Calculated properties

DFT (PBEsol) run on Re_6 on clean β-Si₃N₄(0001), lowest-energy isomer identified, without surface reaction (remark: the same calculation in r2SCAN+rVV10 missed its lab check; the surface is metastable, as it has a lower form) finished: energy gain per atom on clustering of isolated adatoms (positive if clustering is favourable) = 0.68 eV, detachment energy of one atom to an isolated adatom = 1.20 eV, excess energy per atom relative to the bulk metal = 1.77 eV, E_bind per atom, free-atom reference (positive = stable) = 7.01 eV, fragmentation energy into adsorbed clusters of 3 and 3 atoms = -1.71 eV
DFT (PBEsol) run on Rh_2 on bare La₂O₃(0001) (hexagonal phase), lowest-energy isomer identified, without surface reaction (remark: the same calculation in r2SCAN+rVV10 missed its lab check) finished: energy gain per atom on clustering of isolated adatoms (positive if clustering is favourable) = 0.48 eV, detachment energy of one atom to an isolated adatom = 0.95 eV, excess energy per atom relative to the bulk metal = 3.09 eV, E_bind per atom, free-atom reference (positive = stable) = 3.58 eV
r²SCAN+rVV10 run on 3-atom cobalt cluster supported on α-cristobalite SiO₂(101) with Si-H groups at a coverage of 4.9 nm⁻², lowest-energy isomer identified, without surface reaction (remark: this method missed its lab check; rests on an intact structure that is metastable against reacting with the surface; the flat form may be barely stable, or a saddle) finished: energy gain per atom on clustering of isolated adatoms (positive if clustering is favourable) = 1.61 eV, detachment energy of one atom to an isolated adatom = 2.50 eV, E_bind per atom, free-atom reference (positive = stable) = 2.04 eV
r²SCAN+rVV10 run on Nb6 cluster adsorbed on clean GaN(101̄0), lowest-energy isomer identified, without surface reaction (remark: this method missed its lab check; the intact adatom is only metastable; a larger cell may hold a lower, longer shape; rests on an intact structure that is metastable against reacting with the surface; the program warned about an electronic state; the flat form isn't level) finished: energy gain per atom on clustering of isolated adatoms (positive if clustering is favourable) = 0.59 eV, detachment energy of one atom to an isolated adatom = 0.75 eV
r²SCAN+rVV10 run on a 3-atom Pd cluster on bare wurtzite ZnO(10-10), lowest form found, unreacted with the surface (remark: this method missed its lab check) finished: energy gain per atom on clustering of isolated adatoms (positive if clustering is favourable) = 0.66 eV, detachment energy of one atom to an isolated adatom = 1.30 eV, E_bind per atom, free-atom reference (positive = stable) = 2.89 eV
r²SCAN+rVV10 run on 4-atom In cluster on clean Si(100), p(2×2) asymmetric-dimer reconstruction, lowest-energy isomer identified, without surface reaction (remark: this method missed its lab check; the flat form isn't level) finished: energy gain per atom on clustering of isolated adatoms (positive if clustering is favourable) = 0.27 eV, detachment energy of one atom to an isolated adatom = 0.06 eV, E_bind per atom, free-atom reference (positive = stable) = 3.03 eV, fragmentation energy into adsorbed clusters of 2 and 2 atoms = -0.61 eV